DFT results

GGA-PBEsol predicts that Co$_2$WSi$_2$ (space group Fmmm) has a density of states within about 0.4 eV of the Fermi level of 0.725 states/eV per atom.